Computed values

| compound | space group | method | remark | enthalpy of mixing ΔH_mix from the P4/nmm end members ScSbSe and ScBiSe [meV/atom] |
|---|---|---|---|---|
| Sc₂BiSbSe₂ | P4mm | rev-vdW-DF2 | doubtful: it includes the strain energy of another functional's geometry | 1.739 |
| Sc4BiSb3Se4 | I4mm | SCAN | doubtful: it includes the strain energy of another functional's geometry | 2.750 |